Cu2P7 in #12 | DFT (r2SCAN) | maximum polar LO phonon wavenumber 495 1/cm
NiPd(BO3)2 in #148 | r2SCAN+U and HSE06 | maximum polar LO phonon wavenumber 1356 1/cm
Cu3NbTeSe3 in #160 | DFT (r2SCAN) | maximum polar LO phonon wavenumber 317 1/cm
BaZr(BO3)2 in R-3 | DFT (r2SCAN) | maximum polar LO phonon wavenumber 1401 1/cm
Pr2O2S in #164 | DFT (r2SCAN) | maximum polar LO phonon wavenumber 527 1/cm
SiTe2 in #122 | r2SCAN and r2SCAN+rVV10 | maximum polar LO phonon wavenumber 387 1/cm
Cu3CdTi4O12 in #204 | r2SCAN and HSE06 | maximum polar LO phonon wavenumber 778 1/cm
P2Se2O9 in #9 | DFT (r2SCAN) | maximum polar LO phonon wavenumber 1210 1/cm
Cu3TaSe2S2 in #35 | DFT (r2SCAN) | maximum polar LO phonon wavenumber 415 1/cm
Tl2AlF5 in #63 | DFT (r2SCAN) | maximum polar LO phonon wavenumber 652 1/cm
C9H7BrCuN3O2 in #2 | r2SCAN and r2SCAN+rVV10 | maximum polar LO phonon wavenumber 3249 1/cm
Mg2V2O7 in #15 | DFT (r2SCAN) | maximum polar LO phonon wavenumber 1024 1/cm
vacancy-ordered double perovskite Cs2SnCl6 | r2SCAN and r2SCAN+rVV10 | maximum polar LO phonon wavenumber 322 1/cm
BaTeF6 in #43 | DFT (r2SCAN) | maximum polar LO phonon wavenumber 620 1/cm
YInTeO6 in #149 | DFT (r2SCAN) | maximum polar LO phonon wavenumber 724 1/cm
Sr3Ga3SbSi2O14 in #150 | DFT (r2SCAN) | maximum polar LO phonon wavenumber 1032 1/cm
Y2Ti2O7 in #36 | DFT (r2SCAN) | maximum polar LO phonon wavenumber 897 1/cm
IrPSe in Pca21 | DFT (r2SCAN) | maximum polar LO phonon wavenumber 461 1/cm
AgPO4 in C2/c | DFT (r2SCAN) | maximum polar LO phonon wavenumber 1095 1/cm
MgTaNbO6 in #18 | DFT (r2SCAN) | maximum polar LO phonon wavenumber 911 1/cm
BaSbF5 in Pbcm | DFT (r2SCAN) | maximum polar LO phonon wavenumber 537 1/cm
orthorhombic Sb2Se3 | r2SCAN and r2SCAN+rVV10 | maximum polar LO phonon wavenumber 231 1/cm
ordered In0.75Al0.25N in #8 | DFT (r2SCAN) | maximum polar LO phonon wavenumber 699 1/cm
Ba2GeTe2Se2 in #11 | r2SCAN and r2SCAN+rVV10 | maximum polar LO phonon wavenumber 281 1/cm